| Compound | Symmetry | Case | Theory | Remark | Surface energy [J/m2] | expt. |
|---|---|---|---|---|---|---|
| Co2CSe | Pmn21 | (100) surface, 8.3 Å film | AM05 | doubtful: it includes the strain energy of another functional's geometry | 0.62 | - |
| AgCu | P3m1 | (11-20) surface, 5.5 Å film | DFT-PBEsol | - | 1.31 | - |
| KTlCl2 (10-10) surface | No. 164 | 3.7 Å thin film | PET-OMAD-S (machine-learned potential) | - | 0.17 | - |
| PdNiSi2 (010) surface | No. 26 | 11.9 Å thin film | DFT-PBE | - | 1.70 | - |
| Pb3S2Se (010) surface | No. 71 | 12.0 Å thin film | DFT (LDA) | doubtful: it includes the strain energy of another functional's geometry | 0.30 | - |
| RhO2 | P42/mnm | (110) surface, 12.7 Å film | optB88-vdW | - | 1.55 | - |
| rutile germanium dioxide (100) surface | - | 8.9 Å thin film | PBE+D3 | doubtful: it includes the strain energy of another functional's geometry | 1.08 | - |
| H-LaBO3 | P21/m | (010) surface, 7.7 Å film | DFT (LDA) | doubtful: it includes the strain energy of another functional's geometry | 1.29 | - |
| PbTe (lead telluride) | No. 225 | (110) surface plane, 9.0 Å thin film | PET-OMat-S (machine-learned potential) | - | 0.19 | - |
| BaSrZn2O2S2 (010) surface | No. 38 | 3.9 Å thin film | PET-OMat-S (machine-learned potential) | - | 0.39 | - |
| TiTaRu2 (110) surface | No. 123 | 6.5 Å thin film | PET-OMat-S (machine-learned potential) | - | 2.28 | - |
| wurtzite zinc selenide (10-10) surface | No. 186 | 10.3 Å thin film | MACE-MPA-0 (machine-learned potential) | - | 0.29 | ZnSe (F-43m): surface energy = 0.6 J/m² ((110) face, fracture energy, fracture experiments) |
| Ta2Ga3 (100) surface | No. 83 | 15.8 Å thin film | PET-OMat-S (machine-learned potential) | - | 1.43 | - |
| cubic potassium hexafluorosilicate (110) surface | No. 225 | 8.6 Å thin film | DFT-PBE | doubtful: it includes the strain energy of another functional's geometry | 0.17 | - |
| Au | Fm-3m | (311) surface, 13.8 Å film | PBE+D3(BJ) | doubtful: it includes the strain energy of another functional's geometry | 1.53 | Au (fcc, Fm-3m): mean surface energy = 1.4 J/m² (solid surface tension) |
| GaScO3 | C2/m | (100) surface, 12.7 Å film | DFT (LDA) | doubtful: it includes the strain energy of another functional's geometry | 0.75 | - |
| SrSnP | P4/nmm | (100) surface, 6.5 Å film | SevenNet-l3i5 (machine-learned potential) | - | 0.59 | - |
| TaW2Mo2 | C2/m | (100) surface, 6.5 Å film | DFT-PBEsol | - | 3.84 | - |
| dhcp palladium (10-10) surface | No. 194 | 7.1 Å thin film | RPBE | doubtful: it includes the strain energy of another functional's geometry | 1.16 | Pd (fcc, Fm-3m): mean surface energy = 2.1 J/m² |
| Li2AuP (0001) surface | No. 194 | 15.6 Å thin film | r2SCAN+SOC | - | 0.44 | - |
| RhAl3 | P4/mmm | (110) surface, 10.1 Å film | DFT (LDA) | doubtful: it includes the strain energy of another functional's geometry | 1.72 | - |
| Ga3PAsSb (11-20) surface | No. 156 | 8.1 Å thin film | DFT (LDA) | doubtful: it includes the strain energy of another functional's geometry | 0.69 | - |
| stishovite (silica) | No. 136 | (001) surface plane, 5.4 Å thin film | DFT-PBE | doubtful: it includes the strain energy of another functional's geometry | 0.58 | SiO2 (amorphous): mean surface energy = 0.259 J/m² (296 K, heat of solution) |
| LaAgOS (lanthanum silver oxysulfide) | No. 129 | (100) surface plane, 8.2 Å thin film | DFT-PBEsol | doubtful: it includes the strain energy of another functional's geometry | 1.02 | - |